Calculated properties

Crystal	Case	Theory	Remark	E_seg relative to the most stable site in bulk Ru (negative if bound) [eV]
interstitial C at the asymmetric 22° grain boundary (10 -9 -1 7)/(5 -11 6 7) in hcp Ru	site ranked 96 of 101 from the most stable by a learned potential, 0.84 solute atoms per nm²	GGA-PBEsol	not checked against measurements	0.55